Calculated properties

| Crystal | Symmetry | System | Method | Remark | Formation energy [eV per atom] | observed |
|---|---|---|---|---|---|---|
| BaIn | I4/mmm | - | hybrid DFT (HSE06) | - | -0.49 | - |
| tetragonal Ba2Sr2Sb2O | I4/mmm | - | DFT (PBEsol) | - | -1.65 | - |
| trigonal In5Ga3Se8 | P3m1 | - | rSCAN | doubtful: it includes the strain energy of another functional's geometry | -0.66 | - |
| rhombohedral La6MoO12 | R-3 | - | hybrid DFT (HSE06) | - | -3.27 | - |
| 3R-AgScO2 | - | - | DFT (r2SCAN) | - | -2.51 | - |
| monoclinic Ag2CdSiSTe3 | Cm | - | MS-PBEl | - | -0.21 | - |
| tetragonal CaZnSb2 | I4/mmm | - | SG4 | - | -0.51 | - |
| rhombohedral Rh2CoNiAl4 | R-3m | - | DFT (PBEsol) | - | -0.82 | - |
| tetragonal Ti6NbWFe4 | I4/mmm | - | DFT (r2SCAN) | - | -0.11 | - |
| rhombohedral SrCaNI | R3m | - | PET-OMat-S (machine-learned potential) | - | -1.20 | - |
| tetragonal VCo3 | I4/mmm | - | DFT-LDA | doubtful: it includes the strain energy of another functional's geometry | -0.14 | - |
| monoclinic Ga3AlP4 | Cm | - | DFT (PBEsol) | - | -0.44 | - |
| tetragonal OsNi6Cu | P4/mmm | - | OFR2 | doubtful: it includes the strain energy of another functional's geometry | 0.06 | - |
| rhombohedral antimony tritelluride | R-3c | - | MACE-MPA-0 (machine-learned potential) | - | -0.05 | Sb2Te3 (rhombohedral, R-3m): formation enthalpy -56.5 kJ/mol (298 K) |
| Ag2ZnSnS3Te | Cm | Cm order with 67% unlike pairs | DFT (r2SCAN) | - | -0.39 | - |
| ZnTi2O4 | Fd-3m | - | DFT (r2SCAN) | doubtful: the cells may be in different spin or electronic states, so their differences needn't come from the stated change | -2.75 | - |
| HgTeSe2 | C2/m | - | DFT-LDA | - | -0.09 | - |
| rhombohedral CuSiAsS | R3m | - | DFT (r2SCAN) | - | -0.37 | - |
| cubic MnAg2Sn | Fm-3m | - | MS2 | doubtful: it includes the strain energy of another functional's geometry | 0.07 | - |
| rhombohedral Ca2NiPdO6 | R-3 | R-3-type order, 0% pairs of dissimilar atoms | hybrid DFT (HSE06) | - | -1.53 | - |
| Ga2SeS | P21/m | - | MS-PBEl | doubtful: it includes the strain energy of another functional's geometry | -0.56 | - |
| trigonal InGa2Sb3As6 | P3m1 | - | r2SCAN+D3(BJ) | - | -0.03 | - |
| monoclinic In2Ga2AlSb5 | C2 | - | DFT (PBEsol) | doubtful: it relaxed to a cell whose proportions differ from the given one's by over 8% | -0.09 | - |
| orthorhombic Fe2PtPd | Pmmm | - | DFT (PBEsol) | - | -0.12 | - |
| monoclinic K2AgMnBr6 | C2/m | FM ordering | DFT (r2SCAN) | - | -1.41 | - |
| monoclinic cobalt digermanide | C2/m | - | PET-OMat-S (machine-learned potential) | - | -0.13 | - |
| hexagonal LaIrZn | P-62m | - | optB86b-vdW | doubtful: it includes the strain energy of another functional's geometry | -0.63 | - |
| tetragonal CoPtCuAl6 | P4mm | - | hybrid DFT (HSE06) | doubtful: it includes the strain energy of another functional's geometry | -0.35 | - |
| Y4AlBi5 | I4/m | - | hybrid DFT (HSE06) | doubtful: it includes the strain energy of another functional's geometry | -0.78 | - |
| cubic Pd2CuAl | Fm-3m | - | SevenNet-l3i5 (machine-learned potential) | - | -0.63 | - |
| tetragonal Au5Zn4Al | P4/mmm | - | DFT (PBEsol) | - | -0.25 | - |
| cubic La2Au6In | Fm-3m | - | vdW-DF3-opt2 | doubtful: it includes the strain energy of another functional's geometry | -0.56 | - |